Calculated properties

SrPbO2H2Br2 [Cm] | r2SCAN meta-GGA | stiffness coefficient c11: 53.3 GPa | stiffness coefficient c12: 22.3 GPa | stiffness coefficient c13: 20.7 GPa | stiffness coefficient c22: 60.9 GPa | stiffness coefficient c23: 17.9 GPa | stiffness coefficient c33: 38.7 GPa
Tl3Pb4 [I4/mmm] | r2SCAN meta-GGA | absorptive part of the interband relative permittivity at 3 eV: 13 | absorptive part of the interband relative permittivity at 5 eV: 2.0
NpNiNa2O6 [I4/mmm] | r2SCAN+U shifted to the HSE06 gap | static index of refraction (electronic only): 2.62 | clamped-ion dielectric permittivity ε(∞): 6.87 | n at 589 nm: 3.31 | long-wavelength refractive-index anisotropy: 0.485 | birefringence at 589 nm: 1.161 | E_onset (direct absorption, α = 1/μm): 1.93 eV
UDy2Cs3S6 [C2/m] | r2SCAN+rVV10 | magnetic moment at the uranium sites with 4f moments omitted: 2.59 μB
SmPuN2Br [P21/m] | r2SCAN shifted to the HSE06 gap | index of refraction for b-polarized light (589 nm): 2.89 | n (λ = 589 nm, E at 32° to a): 2.37 | n(589 nm) at 13° from c: 2.63
Cd2Cs2Po2S [C2/m] | r2SCAN+rVV10 | me*: 0.19 m0
Al3CuIrNiZr3 [P-6] | r2SCAN meta-GGA | absorptive part of the interband relative permittivity at 3 eV: 15 | absorptive part of the interband relative permittivity at 5 eV: 10
Sr5Ga2Sb [I4/mcm] | r2SCAN meta-GGA | local magnetic moment on Ga: 0.09 μB | local magnetic moment on Sb: 0.05 μB
zinkosite (ZnSO4) | r2SCAN meta-GGA | K0: 80 GPa
Zn7Ir [Fm-3m] | r2SCAN meta-GGA | Bader partial charge averaged over Ir sites: -1.04 e | Bader partial charge averaged over Zn sites: 0.15 e
NaTeBr4 [Cccm] | r2SCAN+rVV10 | mean atomic volume: 31.4 Å^3/atom
Fr3RbHg2F9 [P-3m1] | HSE06 hybrid DFT | computed energy gap for one spin direction: 4.32 eV
Sn8Au3Pd2 [P2/m] | r2SCAN meta-GGA | minimum Pd–Sn interatomic distance: 2.68 Å | minimum Au–Sn interatomic distance: 2.74 Å
V3Mo [Fm-3m] | r2SCAN meta-GGA | formation energy from the elements: -0.07 eV per atom
CuPd4Sr2Ge3 [P-4m2] | r2SCAN meta-GGA | Bader partial charge averaged over Sr sites: 1.42 e | Bader partial charge averaged over Pd sites: -0.68 e | Bader partial charge averaged over Cu sites: 0.00 e | Bader partial charge averaged over Ge sites: -0.04 e
LaRuPdGe2 [I-4m2] | r2SCAN meta-GGA | CIE 1976 lightness: 74 | CIELAB a* (+ red, − green): 3 | b* value: 6 | C*ab: 7